At the EAM (force field) level, FePtNi2 (space group Pmm2) (uniaxial strain ∥ [100]: +1.5%) shows an energy relative to the unstrained cell of 0.659 meV/atom and a uniaxial stress, positive in tension of 1.251 GPa.
According to PET-OMAD-S (machine-learned potential), Ti3Mo3C4Si2 (space group P3m1) ((0001) in-plane biaxial strain of -0.8%) has an energy relative to the unstrained cell of 1.345 meV/atom and a mean in-plane stress, positive in tension of -2.346 GPa.
According to PET-OMAD-S (machine-learned potential), GaAl3O6 (space group Pm) (biaxially strained by +2.4% in the (001) plane, cell otherwise fixed) has an energy relative to the unstrained cell of 18.50 meV/atom and a mean in-plane stress, positive in tension of 12.36 GPa.
At the SevenNet-0 (machine-learned potential) level, Hf5CN4 (space group R-3m) (biaxially strained by +1.5% in the (0001) plane, cell otherwise fixed) shows an energy relative to the unstrained cell of 9.646 meV/atom and a mean in-plane stress, positive in tension of 8.429 GPa.
At the PBEsol level, Mg5ZnO6 (space group C2/m) (+2.4% biaxial strain in the (001) plane, other dimensions held) shows an energy relative to the unstrained cell of 11.75 meV/atom and a mean in-plane stress, positive in tension of 8.206 GPa.
According to MACE-MPA-0 (machine-learned potential), TaWMoRu (space group F-43m) ((001) in-plane biaxial strain of +3%) has an energy relative to the unstrained cell of 34.49 meV/atom and a mean in-plane stress, positive in tension of 11.44 GPa.
At the EAM (force field) level, L10 NiFe (space group P4/mmm) (+1% uniaxial strain along [100]) shows an energy relative to the unstrained cell of 0.695 meV/atom and a uniaxial stress, positive in tension of 2.087 GPa.
At the PET-MAD-S 1.6+D3(BJ) (machine-learned potential) level, α-quartz GeO2 (space group P3121) (+2.4% biaxial strain in the (0001) plane, other dimensions held) shows an energy relative to the unstrained cell of 3.848 meV/atom and a mean in-plane stress, positive in tension of 1.841 GPa.
According to PET-OMat-S (machine-learned potential), ferrosoferric oxide (space group Fd-3m) ((110) in-plane biaxial strain of -1.6%) (remark: not the ground state) has an energy relative to the unstrained cell of 4.836 meV/atom and a mean in-plane stress, positive in tension of -3.942 GPa.
At the PBE level, zinc-blende gallium mononitride (space group F-43m) ((110) in-plane biaxial strain of +2.4%) shows an energy relative to the unstrained cell of 15.54 meV/atom and a mean in-plane stress, positive in tension of 8.416 GPa.
According to PET-OMat-S (machine-learned potential), TaNbCN (space group Pmm2) (+2.4% biaxial strain in the (010) plane) has an energy relative to the unstrained cell of 26.38 meV/atom and a mean in-plane stress, positive in tension of 15.05 GPa.
At the PET-OMat-S+D3(BJ) (machine-learned potential) level, bismuth triselenide (space group Pnma) ((010) in-plane biaxial strain of -1.5%) shows an energy relative to the unstrained cell of 2.642 meV/atom and a mean in-plane stress, positive in tension of -1.066 GPa.
At the GFN1-xTB (tight binding) level, Ga3AlP2As2 (space group Cm) (uniaxial strain ∥ [001]: +1.5%, transverse dimensions constant) shows an energy relative to the unstrained cell of 1.702 meV/atom and a uniaxial stress, positive in tension of 1.610 GPa.
According to PET-OMat-S (machine-learned potential), TiVGe4 (space group F222) (uniaxial strain ∥ [010]: +3%, transverse dimensions constant) has an energy relative to the unstrained cell of 8.699 meV/atom and a uniaxial stress, positive in tension of 5.709 GPa.
At the rigid-ion Morse (force field) level, MgZnO2 (space group P3m1) (+3% uniaxial strain along [0001]) shows an energy relative to the unstrained cell of 2.755 meV/atom and a uniaxial stress, positive in tension of 2.745 GPa.
According to PET-MAD-S 1.6 (machine-learned potential), Ba2LaNbO6 (space group C2/m) (+1% biaxial strain in the (100) plane) has an energy relative to the unstrained cell of 2.489 meV/atom and a mean in-plane stress, positive in tension of 2.470 GPa.
At the PET-OMat-S (machine-learned potential) level, Ti6AlSiC4 (space group P-6m2) (uniaxial strain ∥ [1-100]: +2%) shows an energy relative to the unstrained cell of 4.287 meV/atom and a uniaxial stress, positive in tension of 5.500 GPa.
According to PET-MAD-S 1.6 (machine-learned potential), cubic cuprous nitride (uniaxial strain ∥ [001]: -3.6%) has an energy relative to the unstrained cell of 15.89 meV/atom and a uniaxial stress, positive in tension of -10.97 GPa.
According to PBE+D3(BJ), indium mononitride (biaxially strained by +1.5% in the (0001) plane, cell otherwise fixed) has an energy relative to the unstrained cell of 6.140 meV/atom and a mean in-plane stress, positive in tension of 3.957 GPa.
According to EAM (force field), AlCu (space group P-6m2) (uniaxial strain ∥ [1-100]: +2%) has an energy relative to the unstrained cell of 1.863 meV/atom and a uniaxial stress, positive in tension of 2.212 GPa.
According to RPBE, Li6ZnO4 (space group P42/nmc) (+1.5% biaxial strain in the (001) plane) has an energy relative to the unstrained cell of 2.576 meV/atom and a mean in-plane stress, positive in tension of 2.707 GPa.
At the PBEsol+U level, manganese monoselenide (space group R-3m) ((0001) in-plane biaxial strain of -1%) (remark: doubtful: it includes the strain energy of another functional's geometry) shows an energy relative to the unstrained cell of 4.037 meV/atom.
At the PET-OMAD-S (machine-learned potential) level, Na3As-type trisodium antimonide (biaxially strained by +1.5% in the (0001) plane, cell otherwise fixed) shows an energy relative to the unstrained cell of 2.148 meV/atom and a mean in-plane stress, positive in tension of 0.767 GPa.
At the PET-OMAD-S (machine-learned potential) level, ferroelectric lithium metaniobate (space group R3c) (uniaxial strain ∥ [11-20]: -1.5%) shows an energy relative to the unstrained cell of 1.332 meV/atom and a uniaxial stress, positive in tension of -2.598 GPa.